Simulation summary

gaseous SiH3(dmae) (name: (2-dimethylaminoethoxy)silane) was studied in ωB97M-V//ωB97X-D3(BJ), where its energy change of the cation on relaxation from the neutral geometry (with rearrangement) equals -1.25 eV. Ni substituting for W at the Σ7 (321)[-111] symmetric tilt grain boundary in bcc W (0.38 nm² of GB area per Ni atom, stretched perpendicular to the GB plane at 0 K, in-plane lattice parameters fixed, bicrystal of 60 sites, 5.5 Å minimum width, GBs 13 Å apart, strain measured from the undoped bicrystal length, tension taken as positive) was studied in PBEsol (remark: not fully relaxed), where its normal stress at 10.5% elongation equals 22.2 GPa and its normal stress at 12% elongation equals 21.5 GPa. an antiparallel bilayer of PtSe2 in AbC AcB stacking (under a vertical pressure of 1 GPa, sites lettered from the bottom, anions in capitals) was studied in rev-vdW-DF2 with spin-orbit coupling (remark: not checked against measurements), where its energy of the top of the valence band measured from the vacuum level on the upper side, at 0.21 of the distance from Γ to K equals -5.083 eV, its VBM weight on layer 1 from the bottom equals 54 %, its VBM weight on layer 2 from the bottom equals 46 %, its conduction-band minimum E_CBM at fractional position 0.50 along Γ→M, with the vacuum level above set to zero equals -4.718 eV, its contribution of layer 1 from the bottom to the conduction band minimum equals 43 % and its contribution of layer 2 from the bottom to the conduction band minimum equals 57 %. Within r²SCAN+rVV10, the reaction N-SiH2(NEt2)* + NH3 → N-SiH2(NH2)* + HNEt2 (co-reactant's ligand exchange; following N-H* + SiH2(NEt2)2 → N-SiH2(NEt2)* + HNEt2; the grafted Si is bonded to one NH of the surface) on β-Si3N4(0001) with 6.0 NH2 and 6.0 NH per nm² (1.50 nm² cell) is found to have a ΔZPE‡ (transition state minus adsorbed state) of -0.10 eV, a ZPE(TS) − ZPE(separated reactants) of -0.01 eV, a ΔE_ZPE of adsorption, prior to reaction of 0.09 eV and a zero-point energy correction to the reaction energy from the separated reactants to the separated products of 0.06 eV. Within ωB97M-V//ωB97X-D3(BJ), the electron-induced dipolar dissociation of gaseous MoOCl(NH₂) into O⁻ and MoCl(NH₂)⁺ (remark: not checked against measurements; a ground state's spin is unsure) is found to have a thermodynamic energy threshold E_thr at 0 K of 12.62 eV. Within HSE06 ΔSCF on r²SCAN+rVV10 geometries, a surface Zr atom (bonded to 6 O, and to O of the adsorbate; 1.8 Å below the adsorbate-free surface's top heavy atom) beside intact adsorbed MoO2Cl2 on hydroxylated monoclinic ZrO₂ (1̄11) facet with 4.5 μ-OH groups per nm² (surface coverage 0.75 nm⁻²) (remark: its lab check passed, but had no case like this; its calibration, in a metal, may not carry over; a bond of the surface opens; less sure for a transition metal in a compound) is found to have an E_B(Zr 3d5/2) (adsorbate-free surface E_vac = 0, calibrated to one experimental line) of 186.26 eV. Within rev-vdW-DF2, the surface reaction AlH(CH₃)₂Cl(ads) + Rh(PF₃)₂(ads) → Al(CH₃)₂Cl(ads) + RhH(PF₃)₂(ads) on Al/Rh-terminated RhAl(110) (remark: this method puts whole depositions too far uphill; a bond is so stretched that an adsorbate may be little more than its pieces) is found to have a reaction energy with each species adsorbed separately of 0.24 eV. Within PBEsol, aluminum atoms randomly occupying zirconium lattice sites in ZrN (zirconium nitride) (Fm3̄m) (2.9 defects per 100 lattice sites, i.e. 6% of the Zr sublattice) is found to have a typical nearest-neighbor distance d(Al–Al) of 4.85 angstrom, a typical interatomic distance from aluminum to the closest zirconium atom of 3.17 angstrom, a typical interatomic distance from aluminum to the closest nitrogen atom of 2.11 angstrom, a typical nearest-neighbor distance d(Zr–Zr) of 3.19 angstrom, a typical interatomic distance from zirconium to the closest nitrogen atom of 2.26 angstrom and a typical nearest-neighbor distance d(N–N) of 3.19 angstrom. Within PBEsol + Boltzmann transport with a constant mean free path, Mg₂Ir₅GaB₂ (P4/mbm) (relaxed using the r2SCAN functional) (remark: not checked against measurements) is found to have a Δρ_⊥/ρ_0 (orbital, averaged over three axes, Bλ = 100 T·nm) of 4.2 %, a Δρ_⊥/ρ_0 (orbital, averaged over three axes, Bλ = 1000 T·nm) of 92 %, a longitudinal Lorentz-force magnetoresistance Δρ/ρ_0 (three-axis mean, B × mean free path = 100 T nm) of 2.3 % and a longitudinal Lorentz-force magnetoresistance Δρ/ρ_0 (three-axis mean, B × mean free path = 1000 T nm) of 45 %. An O atom (neighbours Zn at 2.00 Å (which has 4 O), In at 2.10 Å (5 O), Ga at 2.16 Å (5 O), In at 2.19 Å (5 O); 2.13 Å from the defect) at an O vacancy holding one H (charge +1; as H on metal; the missing O was bonded to 1 In, 2 Ga and 1 Zn; nearest metals Ga at 1.8 Å, Zn at 2.1 Å, In at 2.3 Å, Ga at 2.3 Å and Ga at 3.4 Å) in amorphous InGaZnO₄ (a-InGaZnO₄) was studied in HSE06 ΔSCF on r²SCAN geometries (remark: not checked against measurements; a learned potential made the glass; without the cell's charged background, about 0.2 eV higher per unit of positive charge), where its O 1s core-level binding energy shift relative to the O average in the defect-free film equals 0.59 eV. Within PBEsol ΔSCF on r²SCAN+rVV10 geometries, a surface O atom (bonded to 2 H; donating an H bond to F, donating an H bond to O; 1.0 Å above the adsorbate-free surface's top heavy atom) beside reacted XeF2 (split into Xe (with no bond to the surface) and 2 × F (on Si)) on silicon (100) surface (2×1) whose dimers each carry one hydrogen atom and one OH group, with all the groups on the same side of the row (surface coverage 0.85 nm⁻²) (remark: its lab check passed, but had no case like this; other products may be lower) is found to have an E_B(O 1s) (adsorbate-free surface E_vac = 0, calibrated to one experimental line) of 537.08 eV. gaseous SiH(OH)3⁺ (doublet, cation of: trihydroxysilane) was studied in ωB97X-D3(BJ), where its Si partial atomic charge (Hirshfeld) equals 0.76 e, its Hirshfeld charge of the monatomic H ligand on the Si center equals 0.20 e, its partial charge per OH ligand by Hirshfeld partitioning equals 0.01 e, its unpaired spin population on silicon from Hirshfeld analysis equals 0.17, its integrated spin density on the monoatomic H ligand of the central Si (Hirshfeld partitioning) equals 0.65 and its net Hirshfeld spin on each coordinated OH group equals 0.06.